Computed values

When the reaction O-In(acac)2* + H2O → O-In(OH)(acac)* + Hacac (co-reactant's ligand exchange; following O-H* + In(acac)3 → O-In(acac)2* + Hacac; the grafted In is bonded to one O and two OH of the surface) on hydroxyl-terminated β-Ga₂O₃(010), 5.8 terminal OH and 5.8 bridging OH per nm² (cell cross-section 1.37 nm² parallel to the surface) is calculated with r²SCAN+rVV10 (remark: the reference surface relaxed to a lower form), the In-O internuclear distance across the new bond in the optimized product structure is 2.25 Å and the H-O internuclear distance across the new bond in the optimized product structure is 1.00 Å.